Crystal, System, Theory, Remark, Result
"barium and tantalum co-doped o-Hf0.5Zr0.5O2 (Pbcn), dopant contents 3.12% Ba and 6.25% Ta of cation sites", "stress-free, one quasi-random Zr15Hf14Ta2BaO64 cell", HSE06 on r2SCAN+rVV10 geometries, not checked against measurements, "top of the occupied states relative to that of the polar Pca2_1 phase, anion-aligned -0.36 eV; anion-aligned conduction band edge, with the polar Pca21 phase's conduction band edge as zero 0.28 eV"
AlEt3 adsorbed on a free monolayer of WS2, "coverage 0.72 per nm², intact", rev-vdW-DF2//r2SCAN+rVV10, "not checked against measurements; counts from the monomer, though the vapour can be largely dimers", adsorption energy (negative if bound) -0.73 eV
A-La2O3, "cobalt incorporated on the lanthanum sublattice, charge 0, spin 2, about Cs symmetry, nucleus: Co with 4 O at 1.83 to 1.95 Å, part of the defect and with the most spin", PBEsol on HSE06 geometries, -, net unpaired spin inside the atomic Voronoi polyhedron 2.835 electrons
free-standing (010) slab of antipolar orthorhombic (Pbca) ZrO2 with 6 cation layers, "indexed on a 10.1 × 5.3 × 5.1 Å cell, with 2 × (O replaced by NH) on each face per 51 Å² cell", r2SCAN+rVV10, not checked against measurements; the bare film is only metastable; sensitive to the arrangement of H, "ionisation potential shift relative to the clean slab (measured from the bulk valence band maximum, averaged over the two faces) -1.20 eV"
glassy SiO2 of low density, "one NO molecule, at one cell's lowest site, centred 3.27 Å from the nearest atom of the undisturbed glass, closest contact N to O 3.06 Å, at rest", r2SCAN+rVV10, the glass is a bond-switching model; the search can miss sites where the gas takes an electron or reacts, maximum guest harmonic frequency in the frozen-host approximation 1990 cm-1; harmonic vibrational frequency of the guest's 2nd highest mode with the glass atoms frozen 130 cm-1; 3rd highest harmonic normal-mode frequency of the gas species with the glass network fixed 80 cm-1; 4th highest harmonic vibrational wavenumber of the guest in the rigid glass 60 cm-1; 5th highest harmonic vibrational wavenumber of the guest in the rigid glass 50 cm-1; 6th highest harmonic vibrational wavenumber of the guest in the rigid glass 40 cm-1
gas-phase reaction MoO2Cl2 + CH3CH2OH → MoO2(CH3CH2O)Cl + HCl, -, ωB97X-D3(BJ), -, r_Mo–O (new bond in product 1) 1.84 Å; MBO(Mo–O) for the new bond in the first product 0.96; charge on Mo in the first product from Hirshfeld population analysis 0.93 e; H-Cl bond length in the second product (bond formed by the reaction) 1.28 Å; Mayer bond order of the new H-Cl bond in the second product 0.99
polar orthorhombic (Pca21) Hf0.5Zr0.5O2 with Mg on 6.25% of the cation sites and compensating vacancies on 3.12% of the O sites, "clamped to the polar phase's (111) plane at +2% biaxial strain, in its own lowest orientation, one quasi-random Hf15Zr15Mg2O62 cell", r2SCAN+rVV10, -, "unit-cell volume per cation site 33.99 Å3; average in-plane stress (positive = tensile, negative = compressive) 5.4 GPa"
the reaction Ru(cymene)(chd)* → Ru(chd)* + cymene* on Ru(0001) precovered with 5.0 H per nm², "1.59 nm² cell, chd: 1,3-cyclohexadiene, cymene: p-cymene", harmonic transition-state theory on optB88-vdW//rev-vdW-DF2, "the same calculation in rev-vdW-DF2 missed its lab check on clean surfaces' barriers; the search may have missed a lower arrangement of the layer; any barrier to entering the layer is left out; DFT didn't follow the whole path; may be too fast, as any rise to the separated fragments isn't counted", "log10 γ (reaction probability per gas-phase collision with the surface, no blocking by the layer, 300 °C) 0.0"
bare Ir(111), "band of the Ir-H stretch of IrH bonded to 9 Ir and Si (one mode per cell) at the reacting site before the step SiH3* → SiH2* + H* (earlier: SiH4 dissociates at its bond to H), 1.0 nm² cell", rev-vdW-DF2, "one H had left the Si atom beforehand, which the equation doesn't show", mean bond distance of the stretching bonds 1.619 Å
gas-phase ligand exchange MoH2(EtCp)2 + SiH3N(CH3)2 → MoH(N(CH3)2)(EtCp)2 + SiH4, -, ωB97X-D3(BJ), -, r_Mo–N (new bond in product 1) 2.07 Å; MBO(Mo–N) for the new bond in the first product 0.80; charge on Mo in the first product from Hirshfeld population analysis 0.47 e; Si-H bond length in the second product (bond formed by the reaction) 1.48 Å; Mayer bond order of the new Si-H bond in the second product 0.96; Hirshfeld atomic charge of Si in the second reaction product 0.29 e
atomic Si adsorbed on Ni/Si-terminated NiSi(111) precovered with 2.6 Si per nm², 1.16 nm² cell, rev-vdW-DF2, -, adsorbate net charge from Bader charge analysis 0.13 e; ΔΦ_ads 0.03 eV; ω_max of the adsorbate (harmonic) 232 cm-1
zircon-type HfSiO4, "complex formed by phosphorus incorporated on the silicon sublattice and nitrogen incorporated on the oxygen sublattice, in its lowest form at each charge", r2SCAN, not checked against measurements, "ε(2-/0) − Ev 5.33 eV; dε(0/-2)/dP, referenced to the VBM 28 meV/GPa; linear pressure coefficient of E_CBM − ε(0/-2) -3 meV/GPa"